Simulation summary

Compound; Space group; Case; Method; Remark; Result
YTeBr; Pmmn; -; HSE06+D3; -; "lattice constant a 4.222 Å; lattice constant b 6.078 Å; lattice constant c 8.271 Å; density 4.638 g/cm³; mean distance to the nearest neighbour 2.887 Å; mean spacing of the layers 8.271 Å"
KH2MnPO5; Pmn2_1; (100) facet, thickness t = 8.5 Å; PBEsol; not the ground state; electron affinity 2.5 eV
PtPd5; C2/m; -; PBEsol; -; volume 15 Å³ per atom
MnPd5; C2/m; -; PET-OMat-S (machine-learned potential); not the ground state; energy of formation -0.2 eV per atom
ordered SrAu2Ga1.5Al0.5; C222; indium dopant on a gold site (site 3 of 3), 1 out of 12; vdW-DF3-opt1; -; density of states within about 0.4 eV of the Fermi level 0.431 states/eV per atom
Tl2PtCl6; Fm-3m; (111) facet, thickness t = 16.8 Å; HSE06; -; electron affinity 4.6 eV
W3CrCN3; P3m1; neutral hydrogen at an interstitial site, cell size N_atoms = 32; PBEsol+DMFT; -; "largest lasting moment of a d shell in the paramagnet 0.637 μB; largest instantaneous moment of a d shell 2.086 μB"
Fe2Co3Pd3; P-4m2; neutral palladium vacancy defect (next to 4 Co, 4 Fe and 4 Pd), cell size N_atoms = 32; r2SCAN; -; "density of states within about 0.4 eV of the Fermi level 0.665 states/eV per atom; spin polarisation near the Fermi level -61.38 %; net spin moment of the cell 50.91 μB; largest spin moment on one atom 3.368 μB"
TaPt12Al3; P4/mmm; neutral tantalum-on-aluminum antisite (site 1 of 2), cell size N_atoms = 32; r2SCAN; -; density of states within about 0.4 eV of the Fermi level 0.355 states/eV per atom
Ga3Al4N7; Cm; iron dopant on a gallium site (site 3 of 3), 1 out of 6; PBEsol; -; substitution energy 2.2 eV
ordered SrSnZn0.5Cd0.5Sb2; Cm; -; PET-OMat-S (machine-learned potential); -; bulk modulus 34 GPa
HfCoSi; Pnma; (010) facet, thickness t = 5.7 Å; PBEsol; -; work function 4.4 eV
CuAuB2S4; P1; -; WC; doubtful: it includes the strain energy of another functional's geometry; energy of formation -0.2 eV per atom
Ti4Ru2NiPtBi4; I-4; -; r2SCAN; -; "hole mass (harmonic mean over directions) 0.618 m_e; energy of mixing from Ti2RuNiBi2 and Ti2RuPtBi2 in the I-42d structure -0.703 meV/atom"
ordered Zr0.5Ti0.5Se2; P2/m; scandium dopant on a zirconium site, 1 out of 4; r2SCAN+D3(BJ); -; density of states within about 0.4 eV of the Fermi level 0.195 states/eV per atom
Heusler MnIr2Ga; -; iron dopant on a manganese site, 1 out of 8; MACE-MPA-0 (machine-learned potential); -; substitution energy 0.6 eV